DFT results

| Compound | Space group | Theory | Result |
|---|---|---|---|
| NdNiIn | #189 | r2SCAN | V_zz(In) -2.11 ×10²¹ V/m²; indium electric field gradient (EFG) asymmetry parameter 0.44; In quadrupolar coupling constant C_Q (absolute value) 39.5 MHz; highest nuclear quadrupole resonance frequency of indium 6.47 MHz |
| CsLa₂AgS₄ | #63 | r²SCAN+rVV10 | V_zz(La) 3.75 ×10²¹ V/m²; lanthanum electric field gradient (EFG) asymmetry parameter 0.07; La quadrupolar coupling constant C_Q (absolute value) 18.7 MHz; highest nuclear quadrupole resonance frequency of lanthanum 4.00 MHz |